DFT results

| Compound | Case | Method | Remark | Result |
|---|---|---|---|---|
| a bilayer of MoSSe (Se-Mo-S from the bottom) on MoSSe (S-Mo-Se from the bottom) midway between AbA BcB and AbA CaC stacking | sites lettered from the bottom, anions in capitals | HSE06-D3(BJ) on r2SCAN+rVV10 geometries | not checked against measurements; sensitive to the layer spacing, which this method didn't relax | relative stacking energy (AbA BcB set to zero) 26.05 meV per unit cell |
| R-type MoSe2 homobilayer with AbA AbA stacking | with +4% biaxial strain applied, stacking notation starts at the bottom, capitals mark anions | LDA | not checked against measurements | relative stacking energy (AbA BcB set to zero) 91.84 meV per unit cell; vertical separation between the closest atomic planes of neighboring layers 3.778 Å |
| bilayer of MoSSe (Se-Mo-S from the bottom) on MoSe2 with its upper layer shifted 5/6 of the cell's long diagonal from AbA AbA stacking | sites lettered from the bottom, anions in capitals, strained to a common lattice, AbA BcB is at 1/3 | r2SCAN+rVV10 | not checked against measurements | relative stacking energy (AbA BcB set to zero) 42.03 meV per unit cell; vertical separation between the closest atomic planes of neighboring layers 3.628 Å; potential step ΔV (upper minus lower vacuum) -719.4 mV |
| bilayer of WSSe (Se-W-S from the bottom) on WSe2 with its upper layer shifted 7/12 of the cell's long diagonal from AbA AbA stacking | sites lettered from the bottom, anions in capitals, strained to a common lattice, AbA BcB is at 1/3 | r2SCAN+rVV10 | not checked against measurements | relative stacking energy (AbA BcB set to zero) 7.63 meV per unit cell; vertical separation between the closest atomic planes of neighboring layers 3.364 Å; potential step ΔV (upper minus lower vacuum) -675.5 mV |